Computed values

Q: What does r2SCAN+rVV10 give for the wurtzite polymorph of ZnO with S substituting for 8.33 of every 100 anions (variable-cell relaxation to zero stress, Zn<sub>48</sub>O<sub>44</sub>S<sub>4</sub> supercell)?
A: The average Z*<sub>Born</sub>(Zn) for directions perpendicular to c is 2.09 e, the average cc component of the Born effective charge tensor of Zn is 2.16 e, the average Z*<sub>Born</sub>(O) for directions perpendicular to c is -2.14 e, the average cc component of the Born effective charge tensor of O is -2.19 e, the average Z*<sub>Born</sub>(S) for directions perpendicular to c is -1.49 e and the average cc component of the Born effective charge tensor of S is -1.86 e.